| Formula | Symmetry | Theory | Highest polar longitudinal frequency [cm-1] |
|---|---|---|---|
| Ge2B2O5 | #1 | r2SCAN meta-GGA | 1418 |